DFT results

Compound & Symmetry & Method & Electron effective mass [electron masses] \\
\hline
orthorhombic O$_{6}$Ta$_{2}$Zn & Imm2 & r2SCAN+rVV10 & 0.78 \\
Cd4ZnSe2S2Te & C2 & PBEsol & 0.07 \\
monoclinic Al$_{4}$InN$_{6}$Sc & Cm & PBEsol & 0.29 \\
Ga2AlAs3 & C2 & LDA & 0.06 \\
monoclinic Cl$_{2}$Se$_{2}$Th & C2/m & MGGAC & 0.50 \\
orthorhombic CFNSeSn & Pnma & rev-vdW-DF2 & 0.63 \\
AgAuCl4 & C2/c & optB88-vdW & 1.20 \\
monoclinic ordered HfS$_{0.5}$Se$_{1.5}$ & P2/m & LDA & 0.43 \\